* SiMe3(OEt) adsorbed on amorphous SiO2 with 4.1 Si-CH3 per nm², coverage 0.69 per nm², intact: HSE06-D3//r²SCAN+rVV10 (remark: not checked against measurements; one small patch, and a learned potential made the glass) energy of adsorption, negative when adsorption is favorable -0.68 eV
* H_i in a-Ga-Zn-O (Ga:Zn = 1:1), 162-atom supercell, sample 1, E<sub>F</sub> at the CBM, referenced to ½H<sub>2</sub>: HSE06 (relaxed in HSE06) (remark: a learned potential made the glass; the activation energy is too high, to judge by measurements) ΔE<sub>f</sub>(min) + ΔE<sub>m</sub>(long-range) for charge state +1 0.91 eV
* 4H-SiC:N (P63mc, 1.56% of Si sites, [N] = 7.6×10²⁰ cm⁻³), r2SCAN cell dimensions of the dopant-free crystal, periodic neutral dopants, k site 4-fold coordinated by C, local point group m, spin-orbit effects excluded: HSE06 on r²SCAN geometries (remark: not checked against measurements; another form is close in energy, and other methods may prefer it) magnetic moment per dopant atom 1 Bohr magnetons, μ(N) 0.21 Bohr magnetons, magnetic moment on the atoms neighboring N 0.28 Bohr magnetons
* bare (110) surface of rutile TiO<sub>2</sub>, surface Ti atom (bonded to 5 O, and to Cl of the adsorbate; 1.4 Å below the adsorbate-free surface's top heavy atom; one of 3 alike) beside the adsorbed product of the step HfCl4 → HfCl3* + Cl*, coverage 0.87 × 10¹⁴ cm⁻²: r²SCAN on r²SCAN+rVV10 geometries (remark: the product may have lower forms; less sure, as electrons probably drifted into a level that the hole pulls down) Bader charge on core-ionised Ti, counting the hole's positive charge 2.08 e
* SrRu2P2 (space group I4/mmm), r2SCAN structure: HSE06 specific Sharvin conductance, (001) plane 0.282 ×10¹⁵ S/m², specific Sharvin conductance, (100) plane 0.330 ×10¹⁵ S/m², specific Sharvin conductance, (110) plane 0.328 ×10¹⁵ S/m², specific Sharvin conductance, (101) plane 0.340 ×10¹⁵ S/m², specific Sharvin conductance, (111) plane 0.332 ×10¹⁵ S/m²
* InGaZnO<sub>4</sub> (amorphous), O atom (bonded to 3 In and 1 Zn; 2.73 Å from the defect) at an O vacancy (charge +2; the missing O was bonded to 2 In and 2 Zn; nearest metals Zn at 2.2 Å, In at 2.4 Å, In at 2.4 Å, Ga at 3.0 Å and Zn at 3.5 Å): HSE06 on r²SCAN geometries (remark: such values missed their lab check; a learned potential made the glass; includes a lasting rearrangement of the glass) C_Q (e²qQ/h) of ¹⁷O 5.14 MHz
* unsupported c-HfO<sub>2</sub>(111) film (P-43m, 8 cation layers), adsorbates: none, symmetry: constrained: r²SCAN+rVV10 (remark: not checked against measurements; keeps its phase only while its symmetry is held) effective coordination number in cation layer 7, counted from the surface with the higher vacuum level 7.4, effective coordination number in cation layer 8, counted from the surface with the higher vacuum level 6.6
* Si–N bond cleavage by HF together with H<sub>3</sub>O⁺ in the silicon nitride cluster model SiF<sub>3</sub>-NHSiH<sub>3</sub> in aqueous solution, 3 additional explicit water molecules, 1 M preassociated etchant, associative pathway: ωB97M-V/C-PCM//B3LYP-D4 (remark: this method missed its lab check; the vibrations don't confirm a saddle) G(TS1) − G(separated reactants) for Si–F bond formation with H transfer at 25 °C 43.3 kJ/mol